formula; system; functional; remark; quadrupole coupling C_Q of ¹⁷O [MHz]
InGaZnO₄ in the amorphous state; "O atom (bonded to 2 In and 2 Zn; 3.28 Å from the defect) at an O vacancy holding one H (charge +1; as H on metal; the missing O was bonded to 1 In and 3 Zn; nearest metals Zn at 1.9 Å, Zn at 2.0 Å, In at 2.0 Å, Zn at 2.8 Å and Zn at 3.3 Å)"; HSE06 on r²SCAN geometries; "such values missed their lab check; a learned potential made the glass; includes a lasting rearrangement of the glass"; 2.30